Calculated properties

DFT (PBEsol) gives the (100) surface of TiNbO4 (Cmmm) (13.2 Å film) a mean distance to the nearest neighbour of 1.908 Å, a distance between the film's outermost nuclei of 12.79 Å and a shortest distance between two atoms of 1.812 Å.
DFT (PBE) predicts that a L12 Fe3Pd(111) slab (8.6 Å thick film) has a magnetic moment of 2.20 μB/atom.
r2SCAN meta-GGA gives the point defect Na_i^{×} in rhombohedral ordered Rb0.5Na0.5F (R-3m) (28 atoms per supercell) a largest shift of a host atom of 0.486 Å.
HSE06@PBE predicts that alpha-cristobalite silica has a calculated band gap of 7.46 eV. Measurements on SiO2 (amorphous, fused silica) find a band gap of 8.9 eV.
DFT-LDA gives the point defect Ga_Al^{×} (next to 12 Al) in orthorhombic ordered Ga0.125Al0.875 (Cmmm) (32-atom host supercell, Ga-rich regime) (remark: doubtful: it includes the strain energy of another functional's geometry) a formation energy of 0.09 eV.
DFT (PBE) gives rhombohedral KRb2Au3Sb2 (R-3m) a hole mass (harmonic mean over directions) of 0.514 m_e and an energy of mixing from Rb3Au3Sb2 and K3Au3Sb2 in the R-3m structure of 16.05 meV/atom.
DFT-LDA predicts that a WC-type molybdenum mononitride(11-20) slab (5.7 Å thick film) has a density of states within about 0.2 eV of the Fermi level of 0.473 states/eV per atom.
LAK predicts that the point defect In_Li in trigonal LiAuSn2 (P-3m1) (substituted fraction x = 1/9) (remark: doubtful: it includes the strain energy of another functional's geometry) has a substitution energy of 0.69 eV.
r2SCAN meta-GGA predicts that the point defect Si_N (site 1 of 6) in trigonal In5AlN6 (P3m1) (substituted fraction x = 1/18) has a substitution energy of 3.61 eV.
WC gives the (11-20) surface of hexagonal La2O2S (P-3m1) (8.0 Å film) an electron affinity of 1.46 eV.
PET-OMat-S (machine-learned potential) gives a neutral P-on-Al antisite in zinc-blende AlP (F-43m) (54-atom cell, P-rich) a formation energy of 1.47 eV.
DFT (PBE) gives an orthorhombic CrNiTe2(010) slab (Imm2) (11.4 Å thick film) a work function of 4.55 eV.
HSE06 hybrid DFT predicts that a rhombohedral PbCdSeTe(11-20) slab (R3m) (6.4 Å thick film) has an electron affinity of 3.08 eV.
DFT (PBEsol) predicts that a t-hafnium oxide(100) slab (10.8 Å thick film) (remark: doubtful: the cells may differ in a second way, such as a distortion that only some of them made, so their differences needn't come from the stated change) has an ionization potential of 5.89 eV.
DFT (PBEsol) predicts that a rhombohedral PdNi4(10-11) slab (R-3m) (6.6 Å thick film) has a work function of 4.91 eV.
DFT (PBE) gives a neutral Zn-on-Sn antisite in normal spinel Zn2SnO4 (Fd-3m) (28-atom cell) a calculated widest gap near the Fermi level of 0.725 eV and a calculated gap between filled and empty levels of 0.000 eV.
MACE-MPA-0 (machine-learned potential) predicts that vacancy-ordered double perovskite Cs2WCl6 (Fm-3m) has a formation energy of -1.56 eV/atom. When it is measured, the formation enthalpy is -1446 kJ/mol (298 K, combustion calorimetry).
BLYP gives rhombohedral BeGePAs (R3m) a density of states within about 0.2 eV of the Fermi level of 0.064 states/eV per atom.
DFT (PBE) predicts that orthorhombic BeCd2SSe2 (Imm2) has a calculated smallest direct gap of 1.089 eV.
PET-OMat-S+D3(BJ) (machine-learned potential) gives AlGa2As2Sb (P1) a volume of 24.8 Å³/atom.
PET-OMat-S (machine-learned potential) predicts that orthorhombic TiSnS4 (Imma) has a volume of 22.3 Å³/atom.
DFT (PBE) gives a sheet of BiSbTe3 an ionization potential of 5.23 eV.
DFT (PBEsol) predicts that a rhombohedral ordered In0.5Al0.5P0.5As0.5(11-20) slab (R3m) (10.3 Å thick film) has an ionization potential of 5.21 eV.
DFT (PBEsol) predicts that a monoclinic PtNiGe2(010) slab (P21/c) (5.9 Å thick film) has a work function of 4.77 eV.